## rock-salt CaO [Fm-3m]
DD-r2SCANH results
offset of the lowest direct gap above the band gap computed with DD-r²SCANH: 0.43 eV

## Hf3IrPt2Sn3 [I-4m2]
PBE results
atomic volume: 21.7 Å3/atom

## Li2Sr2C6Se3 [P-3m1]
r2SCAN+rVV10 results
ΔEf: -1.00 eV/atom

## TmAgF4 [Pmn21]
r2SCAN results
remark: 4f moments left out
magnetic moment per atom: 0.00 μ_B/atom

## 2H-niobium disulfide [P63/mmc]
optB86b-vdW results
ΔEf: -1.13 eV/atom
experiment: NbS2 (phase not stated): formation enthalpy = -356 kJ/mol, or -1.23 eV/atom (298.15 K)

## potassium magnesium phosphate (KMgPO4) [P21/c]
r2SCAN results
atomic volume: 14.8 Å3/atom

## K3Cu2O4 [Cmcm]
r2SCAN results
crystallographic density Dx: 3.46 g/cm³
energy above the convex hull of competing phases: -14 meV/atom
crystal binding energy relative to isolated atoms: 3.63 eV/atom

## BeHF [P-1]
r2SCAN+rVV10 results
magnetic moment per atom: 0.00 μ_B/atom

## ordered Cd0.5Zn0.5Cl2 [C2/m]
r2SCAN+rVV10 results
computed bandgap: 3.95 eV

## lithium bismuthide (Li3Bi) [P6/mmm]
HSE06 results
computed minimum direct energy gap: 1.24 eV

## Cs2AgFeF6 [Fm-3m]
HSE06 results
computed bandgap: 4.12 eV

## AuI2Br [P-1]
r2SCAN+rVV10 results
remark: without LO-TO splitting
highest-frequency Γ mode without LO–TO splitting: 210 cm^-1